{"compound": "FeRh₃O₈", "space_group": "Immm", "method": "DFT (r2SCAN)", "remark": "the magnetic order is undecided", "highest magnetic moment on any atom [μB]": 1.48, "saturation magnetization [T]": 0.03, "magnitude of the spin polarisation P at the Fermi energy [%]": 18, "energy of the lowest non-ferromagnetic order relative to the ferromagnetic state [meV per magnetic atom]": 0.0}
{"compound": "AgCuHgSiS₄", "space_group": "I-4", "method": "DFT (r2SCAN)", "compression modulus [GPa]": 72}
{"compound": "CdBe₄Te₅", "space_group": "I-4m2", "system": "Li at the Be position (Li_Be)", "method": "the study of a defect (r2SCAN+rVV10, against HSE06's band edges)", "dopant formation energy at mid-gap [eV]": -0.28}
{"compound": "RbTl₃(IO₃)₆", "space_group": "P-1", "method": "DFT (r2SCAN)", "cell volume per atom [Å^3/atom]": 17.6}
{"compound": "ZrPtZn", "space_group": "Cmcm", "method": "DFT (r2SCAN)", "net magnetic moment μ [μB/atom]": 0.00}
{"compound": "antifluorite magnesium germanide", "space_group": "Fm-3m", "method": "DFT (r2SCAN)", "ρ [g/cc]": 3.14, "decomposition energy ΔE_d (compound minus competing phases) [meV per atom]": -103, "atomisation energy per atom [eV/atom]": 2.79, "expt.": "density 3.08 g/cm³ (antifluorite)"}
{"compound": "MgZnO2", "space_group": "Pmc21", "system": "(010) surface", "method": "r2SCAN+rVV10", "χ (semilocal DFT) [eV]": 4.07, "ionization potential (semilocal DFT) [eV]": 6.69}
{"compound": "CrTe5", "space_group": "P2/m", "system": "scheme: MBD-FI, parts: layers", "method": "HSE06+TS (on r2SCAN+rVV10's structures)", "exfoliation energy per unit area (HSE06+TS-vdW) [meV/Å²]": 23.01}
{"compound": "Pm₂Ga₂Se", "space_group": "R-3m", "method": "HSE06+D3", "ρ [g/cc]": 7.52, "decomposition energy ΔE_d (compound minus competing phases) [meV per atom]": -61}
{"compound": "C54 titanium disilicide", "space_group": "Fddd", "system": "dilute Pd dopant", "method": "DFT (r2SCAN)", "solution energy of Pd [eV]": -0.02, "dissolution energy of palladium at saturation [eV]": 1.00, "Pd solute misfit volume ΔV [Å³]": -0.6, "binding energy between a vacancy and a solute Pd atom [eV]": 0.82}
{"compound": "TcAl2", "space_group": "I4/mmm", "method": "DFT (r2SCAN)", "remark": "the magnetic order is undecided", "highest magnetic moment on any atom [μB]": 0.52, "saturation magnetization [T]": 0.22, "magnitude of the spin polarisation P at the Fermi energy [%]": 50, "energy of the lowest non-ferromagnetic order relative to the ferromagnetic state [meV per magnetic atom]": 4}
{"compound": "Y₂IrSi", "space_group": "Amm2", "method": "DFT (r2SCAN)", "ΔE for the lowest-energy site swap of two unlike atoms [eV]": 0.61}